Simulation summary

According to r²SCAN+rVV10//rev-vdW-DF2, the reaction MoHCp(CO)3* → MoH(cyclo[CCHCHCHCH])(CO)3* + H* on Mo(110) precovered with 11.4 O per nm² (surface cell area 1.75 nm²) (remark: the same calculation in rev-vdW-DF2 missed its lab check on clean surfaces' barriers; a bond is so stretched that an adsorbate may be little more than its pieces; it may split as it lands; the layer has a lower arrangement that the search missed; the barrier may be far too high, as the path may not begin at the reactant's lowest pose) has an Ea from the adsorbed reactant of 2.50 eV.
According to rev-vdW-DF2//r²SCAN+rVV10, the etch step (*C)2(*CF)CF + F(g) → (*C)2CF2 + *CF• (F• breaking the C-C dimer bond) on fluorine-terminated diamond(100) (2×1), a single F on every dimer atom (1.01 nm² surface cell) (remark: not checked against measurements) has a reactant adsorption energy before reaction (negative means binding) of -0.16 eV and a reaction energy from the separated reactants to the product of 1.17 eV.
At the HISS level, a vacancy of O next to interstitial H in alpha-quartz SiO2 [P3221] (net spin 0 μB at charge +3 and 1 μB at charge +2) (remark: one charge is never the lowest (negative U); the pair isn't bound at some charges; an unsure charge correction) shows a mass-weighted structural difference ΔQ = (Σ mi ΔR_i²)^½ between charge states +3 and +2 of 4.70 amu^½ Å and a maximum ionic displacement between the +3 and +2 charge states of 0.51 Å.
At the r²SCAN+rVV10 level, a surface Ti atom (bonded to 5 O, and to F of the adsorbate; 0.8 Å below the adsorbate-free surface's top heavy atom) beside intact adsorbed hexafluoroacetylacetone (enol) on pristine anatase TiO2(101) (coverage 0.86 × 10¹⁴ cm⁻²) (remark: at best metastable, as a reacted form is lower) shows a shortest Ti–O bond of 1.79 Å, a max. Ti-O bond distance of 2.07 Å and a Ti(surface)-F(adsorbate) bond distance of 2.49 Å.